First-principles data

ZrWO4 (I41/amd) by r2SCAN+U => specific heat c at T = 300 K 0.336 J/g·K
weberite InNiNa2F7 by r2SCAN+U => r.m.s. amplitude of vibration of sodium parallel to the a axis at 298 K 0.128 Å, square root of the b-axis mean-square displacement of Na at 298 K 0.118 Å, u_rms of Na along c at 298 K 0.165 Å, r.m.s. amplitude of vibration of nickel parallel to the a axis at 298 K 0.075 Å, square root of the b-axis mean-square displacement of Ni at 298 K 0.075 Å, u_rms of Ni along c at 298 K 0.087 Å
PtSeS (P21/m), at 600 K by r2SCAN+rVV10 => median mean free path of heat carriers 58 nm, median phonon group velocity (heat-carrying modes) 2.7 km/s, thermal-conductivity-weighted median phonon lifetime 17 ps
NiAg6F8 (R-3) by r2SCAN+U (remark: without LO-TO splitting) => highest Γ-point phonon frequency 430 1/cm